Simulation summary

- amorphous InGaZnO4, O atom (bonded to 1 In and 2 Ga; 3.43 Å from the defect) at an O vacancy holding one H (charge +1; as H on metal; the missing O was bonded to 1 In and 2 Ga; nearest metals Ga at 1.9 Å, Ga at 2.1 Å, In at 2.3 Å, Zn at 2.8 Å and Zn at 3.1 Å): r2SCAN (remark: not checked against measurements; a learned potential made the glass; includes a lasting rearrangement of the glass; without the cell's charged background, about 0.2 eV higher per unit of positive charge; with the core hole its sign may differ) initial-state O 1s core-level binding energy shift relative to the O average in the defect-free film 0.21 eV, O 1s binding energy shift without final-state effects, relative to the same atom in the absence of the defect -0.22 eV